rev-vdW-DF2 gives OH(ads) on Cu(111) (remark: this method missed its lab check) a formation energy relative to H2O(g) and H2(g) of -0.09 eV.
DD-PBE0 predicts that N_O in a-Ga2O3 (O site originally coordinated by three Ga at 1.83, 1.93 and 1.95 Å, Fermi level at the CBM, relative to ½N2 and ½O2) (remark: a learned potential made the glass; not checked against measurements, and a related check on crystals missed; one site in one model) has a ΔEf (charge +1) of 6.72 eV and a ΔEf (charge -1) of 2.38 eV.
HSE06 (relaxed in HSE06) predicts that a single F-for-O substitution in an amorphous oxide with cation composition In:Ga:Zn = 2:1:3 (relative to half a molecule each of F2 and O2, electron chemical potential at the CBM, O site with original nearest neighbours Zn at 1.98, 2.08 Å and In at 2.17, 2.22 Å) (remark: a learned potential made the glass; not checked against measurements; one site in one model) has a ΔEf (charge +1) of -1.11 eV and a ΔEf (charge -1) of 1.15 eV.
r²SCAN predicts that V_O defect in the interface region of a-ZrO2 on a-SiO2 (depth 5.6 Å in a-ZrO2 from interface 1, site with 3 Zr bonds, Fermi level at the a-ZrO2 valence-band maximum, referenced to O2 molecules) (remark: one site in one model; a lower structure may be missing; not checked against measurements) has a ΔEf, charge state +2 of -0.71 eV.
r²SCAN+rVV10//rev-vdW-DF2 predicts that Rh(CH3C(O)CHC(CH2)O)(C2H4)2 adsorbed on Rh(111) precovered with 23.5 B per nm² (supercell area of 1.57 nm²) (remark: the same calculation in rev-vdW-DF2 missed its lab check on clean surfaces; the surface itself rearranges; the layer rearranges into a lower form than its reference; the search may have missed a lower arrangement of the layer; the slab's lower magnetic state isn't used) has a formation energy relative to Rh(s), CH4(g), H2O(g) and H2(g) of 7.42 eV.
HSE gives substitutional F on the O site in amorphous In-Zn-O (In:Zn = 1:5) (fourfold oxygen site, bonds before substitution 1.96, 1.98 and 2.00 Å to Zn and 2.23 Å to In, εF at the CBM, ½F2 and ½O2 as references) (remark: a learned potential made the glass; not checked against measurements; one site in one model; in a larger cell the conduction band may take its electrons) a ΔEf (charge -1) of 1.23 eV.
optB88-vdW//rev-vdW-DF2 predicts that Mo(cyclo[CCHCHCHCHCH]) adsorbed on Si-terminated Mo5Si3(110) (remark: the same calculation in rev-vdW-DF2 missed its lab check) has a formation energy referenced to solid Mo and gas-phase CH4 and H2 of 6.27 eV.
optB88-vdW//rev-vdW-DF2 gives Ir(cyclo[C(CH2)CHCHCHCH])(cod) adsorbed on Ir(211) (cod: 1,5-cyclooctadiene) (remark: the same calculation in rev-vdW-DF2 missed its lab check) a formation energy referenced to solid Ir and gas-phase CH4 and H2 of 10.37 eV.
HSE gives Cl interstitial in 2:2:1 (In:Ga:Zn) amorphous In-Ga-Zn oxide (for EF at the CB minimum and ½Cl2 as the reservoir, at the position where Cl settles at charge -1 as chloride, with bond distances of 2.30 Å to Ga and of 2.64 and 2.80 Å to In) (remark: a learned potential made the glass; not checked against measurements; one site in one model) a ΔEf (charge -1) of -0.84 eV.
HISS gives F interstitial in 4:1:1 (In:Ga:Zn) amorphous In-Ga-Zn oxide (site-averaged, EF at the CBM, relative to ½F2) (remark: a learned potential made the glass; not checked against measurements) a ΔEf (charge -1) of -3.61 eV.
HISS predicts that an O vacancy near the interface of amorphous HfO2 on amorphous InGaZn4O7 (2.7 Å into the amorphous InGaZn4O7 from interface 1, at a site bonded to 1 Ga + 3 Zn, Fermi level at the VBM of amorphous InGaZn4O7, against O2 molecules) (remark: one site in one model; includes a wider rearrangement of the stack; not converged with the cell's size; a lower structure may be missing; not checked against measurements) has a ΔEf, charge state +2 of -2.61 eV.
r²SCAN+rVV10//rev-vdW-DF2 predicts that CHCHCC(ads) on Mo(111) (remark: the same calculation in rev-vdW-DF2 missed its lab check) has a formation energy relative to CH4(g) and H2(g) of 3.61 eV.
HSE gives one added water molecule (whole or as two hydroxyls) in amorphous In-Zn oxide (In:Zn = 2:1) (at a site beside a void where it rests at charge 0 as two hydroxyls, with O bonded to Zn at 1.99 Å, In at 2.29 Å, In at 2.33 Å, and O bonded to Zn at 1.94 Å, Zn at 2.06 Å, In at 2.37 Å, Fermi level at the conduction band minimum, against water vapour) (remark: a learned potential made the glass; not checked against measurements, and a related check on crystals missed; without dispersion; one site in one model; includes a lasting rearrangement of the glass) a ΔEf (charge 0) of -0.99 eV.
HISS gives O interstitial in 1:3:6 (In:Ga:Zn) amorphous In-Ga-Zn oxide (at a site where it rests at charge 0 as a peroxide ion, with O bonded to Ga at 1.93 Å, Ga at 1.95 Å, and O bonded to Zn at 1.97 Å, Zn at 2.05 Å, Fermi level at the conduction band minimum, against ½O2) (remark: a learned potential made the glass; not checked against measurements, and a related check on crystals missed; a single hole may be bound too weakly; one site in one model; includes a lasting rearrangement of the glass) a ΔEf (charge -1) of -0.65 eV.
r²SCAN+rVV10//rev-vdW-DF2 predicts that CH3NCH* on Si-terminated TiSi2(021) (C49 phase, cell with a < c < b) (remark: the same calculation in rev-vdW-DF2 missed its lab check) has a formation energy E_f with respect to gaseous CH4, NH3 and H2 of 1.99 eV.
r²SCAN predicts that N on O's site in amorphous Ga-Zn oxide (Ga:Zn = 2:1) (at an O site originally bonded to Ga at 1.84 Å, Ga at 1.86 Å, Ga at 1.87 Å, Fermi level at the conduction band minimum, against ½N2 and ½O2) (remark: a learned potential made the glass; not checked against measurements, and a related check on crystals missed; one site in one model) has a ΔEf (charge +1) of 5.92 eV and a ΔEf (charge -1) of 3.23 eV.
optB88-vdW//rev-vdW-DF2 predicts that Al/Co-terminated CoAl(110) with adsorbed Co(PF2) (remark: the same calculation in rev-vdW-DF2 missed its lab check) has a formation energy relative to Co(s), HF(g), PH3(g) and H2(g) of -1.42 eV.
rev-vdW-DF2 gives Al(N(CH3)2)(Me-amd) adsorbed on Al-terminated θ-CuAl2(001) (Me-amd: N,N'-dimethylacetamidinate) (remark: this method missed its lab check) a formation energy relative to Al(s), CH4(g), NH3(g) and H2(g) of 3.45 eV.
r²SCAN+rVV10//rev-vdW-DF2 gives TaF2(ads) on nitrogen-terminated ε-TaN(10-11) (remark: the same calculation in rev-vdW-DF2 missed its lab check) a formation energy referenced to solid Ta and gas-phase HF and H2 of -3.94 eV.
HSE06 (relaxed in HSE06) predicts that interstitial H in amorphous In-Ga-Zn oxide (In:Ga:Zn = 1:2:1) (mean over sites, Fermi level at the conduction band minimum, against ½H2) (remark: a learned potential made the glass; not checked against measurements; some of its traps are shallow in r2SCAN, and may ionise in a larger cell) has a ΔEf (charge -1) of 0.48 eV.
optB88-vdW//rev-vdW-DF2 predicts that atomic H on Co(0001) (remark: the same calculation in rev-vdW-DF2 missed its lab check) has a formation energy referenced to gas-phase H2 of -0.50 eV.
optB88-vdW//rev-vdW-DF2 predicts that Al(C2H5)F adsorbed on Al-terminated γ-TiAl(110) (remark: the same calculation in rev-vdW-DF2 missed its lab check) has a formation energy relative to Al(s), CH4(g), HF(g) and H2(g) of -1.54 eV.
HISS gives (N2)_i in a-GaZnO (Ga:Zn = 5:1) (relative to N2 gas with EF at the conduction band minimum, for a void-adjacent site whose q = 0 configuration is molecular N2 with neither N metal-bound) (remark: a learned potential made the glass; not checked against measurements; without dispersion; one site in one model) a ΔEf (charge 0) of 0.95 eV.
optB88-vdW//rev-vdW-DF2 predicts that CH adsorbed on Mo/Si-terminated tetragonal MoSi2(110) (remark: the same calculation in rev-vdW-DF2 missed its lab check) has a formation energy relative to CH4(g) and H2(g) of 0.30 eV.